Simulation summary

formula, space group, case, method, remark, result
Li9SbAs2, "Immm, No. 71", -, r2SCAN meta-GGA, doubtful, electron effective mass m* 0.38 m_0
AlZn2SrSi, "I4mm, No. 107", "neutral Va(Sr), 25-atom cell", DFT (PBEsol), -, N(E) within ~0.4 eV of EF 0.294 states/eV per atom
CrSiTe3, R-3, "sheet, 1 layer", HSE06 hybrid DFT, -, ionization energy 5.3 eV
CdSn5Te3Se3, "P1, No. 1", -, BEEF-vdW, doubtful, electron effective mass m* 0.22 m_0